Simulation summary

Si occupying Al sites at the coincidence-lattice interface of Al<sub>3</sub>Sc(111) against Ti-terminated TiN(111) (one solute per 0.87 nm² of interface, lattice-matched at 1:4 surface cells with a 0° twist, mismatch strain of -3.4% and -3.4% taken up by TiN) was studied in r2SCAN (remark: not checked against measurements; an idealized interface, with no sites tried inside the TiN), where its segregation energy from a substitutional site in bulk Al3Sc (negative if bound) (most stable site) equals -0.37 eV.
An O atom (bonded to 3 Ga; 2.57 Å from the defect) at an O vacancy holding two H (charge 0; as two H on metals; the missing O was bonded to 1 In, 1 Ga and 1 Zn; nearest metals Ga at 1.8 Å, Zn at 2.2 Å, In at 2.3 Å, Zn at 2.8 Å and Ga at 3.6 Å) in amorphous InGaZnO<sub>4</sub> was studied in HSE06 on r2SCAN geometries (remark: such values missed their lab check; a learned potential made the glass; includes a lasting rearrangement of the glass), where its quadrupole coupling C_Q of ¹⁷O equals 5.78 MHz.
Within r2SCAN+rVV10, a t-ZrO<sub>2</sub> (112) slab in vacuum (P42/nmc, 8 cation layers) (indexed with a = 3.6 Å, b = 3.6 Å, c = 5.2 Å, coverage of 1 NH<sub>3</sub> per 37 Å² on each surface) (remark: not checked against measurements; it may have no barrier to the lower form; sensitive to the arrangement of H; only metastable) is found to have an effective coordination number in cation layer 1 (counted from the face with the higher vacuum level) of 5.7, an effective coordination number in cation layer 2 (counted from the face with the higher vacuum level) of 6.1, an effective coordination number in cation layer 3 (counted from the face with the higher vacuum level) of 7.1, an effective coordination number in cation layer 4 (counted from the face with the higher vacuum level) of 6.4, an effective coordination number in cation layer 5 (counted from the face with the higher vacuum level) of 6.5 and an effective coordination number in cation layer 6 (counted from the face with the higher vacuum level) of 6.8.
Within ωB97X-D3(BJ), gaseous RuCp(allyl)⁺ (doublet, cation of: (allyl)(cyclopentadienyl)ruthenium) is found to have a zero-point energy of 4.306 eV.
An In atom (bonded to 5 O and 1 H; to 5 O without the defect; 2.12 Å from the defect) at interstitial H (charge -1; as H on metal; nearest metals In at 1.8 Å, In at 2.1 Å, Zn at 2.2 Å, Zn at 2.8 Å and Ga at 3.0 Å) in a-InGaZnO (In:Ga:Zn = 4:1:1) was studied in r2SCAN (remark: such values missed their lab check, which had only other elements; a learned potential made the glass; the structure isn't a minimum in HSE06; usually not the lowest form at this charge), where its quadrupole coupling C_Q of ¹¹⁵In equals -236 MHz and its field-gradient asymmetry η equals 0.55.
Within r2SCAN, the recoil ejection of GeCl from the surface of Si<sub>0.5</sub>Ge<sub>0.5</sub>(100)-(2×1):Cl surface with one Cl bonded to each dimer atom (kick along the outward normal to the group GeCl as a whole, which has 2 Ge-Ge and 1 Ge-Si bonds to the surface and whose Ge lies 2.05 Å below the highest atom, 1.22 nm² cell at 0 K) (remark: not checked against measurements) is found to have a frozen-atom removal energy (to take neutral GeCl far away with every atom frozen) of 5.07 eV.
Within PBEsol, the band of the Hf-O stretch of O bonded to C and Hf (mixed with the motion of the slab's own bonds; one mode per cell) at the reacting site after the step O-H* + Hf(OMe)4 → O-Hf(OMe)3* + MeOH on hydroxyl-terminated α-Al<sub>2</sub>O<sub>3</sub>(0001) (15.3 μ-OH/nm²) (A<sub>cell</sub> = 1.4 nm²) (remark: not checked against measurements; the product may have lower forms; less sure, as it couples to atoms that were held) is found to have an infrared intensity (per cell, field normal to the surface) of 5.5 km/mol.
Within PBE0-D3(BJ)//ωB97X-D3(BJ), gaseous TiBr4 (name: titanium tetrabromide) is found to have a vertical ionization energy of 10.33 eV.
The reaction Si-O + NH3 → Si-NH2 + H-O of one molecule with one Si-O bond in a-SiO<sub>2</sub> (for one representative 1.63 Å Si–O bond, attacked Si coordinated by 4 O, leaving O by 2 Si, Si–O–Si angle 126°) was studied in r2SCAN+rVV10 (remark: barely checked against measurements; a learned potential made the glass; probably about 0.2 eV too low, to judge by coupled cluster on molecules), where its transition-state energy (relative to the free gas and the empty glass) equals 1.68 eV.
Within rev-vdW-DF2, the reaction SiHCH3* → SiCH3* + H* on Mo(110) (remark: this method missed its lab check; the saddle is mainly another motion than the bond's breaking) is found to have an activation barrier from the adsorbed reactant of 0.25 eV.
Within B3LYP-D4/C-PCM, TS2 of aqueous Si-N scission by NH<sub>2</sub>O⁻ (silicon nitride modeled as the cluster Si(NHSiH<sub>3</sub>)<sub>2</sub>F-NHSiH<sub>3</sub>) (3 further explicit waters, etchant at 1 mol/L, associative path; at this point: H transfer) is found to have a Si-N distance (bond to the leaving group) of 1.916 Å and a magnitude of the imaginary frequency of 884 cm-1.
Within PBEsol, randomly placed interstitial O atoms in Ta (space group Im-3m) (6.0 per 100 lattice sites) is found to have a density of states at the Fermi level of 1.0 states/(eV atom).